* near-interface V_O–F complex for SiO2 on Si0.75Ge0.25(110) pseudomorphically strained to Si, 0.3 angstroms inside the SiO2 (amorphous) from interface 1: r2SCAN meta-GGA (remark: one site in one model; the same calculation in HSE06 missed its lab check) energy of the +1/-1 transition level relative to the valence-band edge of Si0.75Ge0.25 0.39 eV